Computed values

When the 18 Ga atoms in amorphous oxide with a metal composition of In:Ga:Zn = 1:1:2 (pristine structure from quench run 8) is calculated with DFT (r2SCAN) (remark: not checked against measurements; a learned potential made the glass), the standard deviation of per-atom Ga 1s binding-energy shifts in the initial-state approximation is 0.23 eV, the lowest Ga 1s core-electron binding energy (CEBE) shift from the site average in the initial-state picture is -0.47 eV and the max. initial-state Ga 1s BE shift (vs. the mean of these Ga atoms) is 0.41 eV.